Calculated properties

Crystal & Symmetry & System & Theory & Theoretical bandgap energy [eV] \\
\hline
Sc$_{6}$Zr$_{2}$Ag & - & thin (10$\bar{1}$0)-oriented layer, thickness: approx. 15 Å, indexing: ordered cell & r2SCAN & 0.00 \\
AgAlSiSe4 & I-4 & - & DD-r²SCANH & 3.17 \\
YAg$_{2}$Al$_{2}$ & P4/nmm, tetragonal & (110) face, 8.5 Å slab & PBEsol & 0.00 \\
BaBePH & P3m1, trigonal & (11$\bar{2}$0) face, 17.9 Å slab & HSE06 & 2.15 \\
Ba$_{2}$MgAu & P4/mmm, tetragonal & (110) face, 8.5 Å slab & r2SCAN & 0.00 \\
ScBi$_{2}$S$_{4}$Cl & C2/m, monoclinic & (010) face, 3.9 Å slab & HSE06 & 3.26 \\
ScAu$_{4}$ & I4/m, tetragonal & (001) face, 8.1 Å slab & PBEsol & 0.00 \\
IrCo$_{4}$Al$_{5}$ & P4/mmm, tetragonal & (110) face, 8.1 Å slab & r2SCAN & 0.00 \\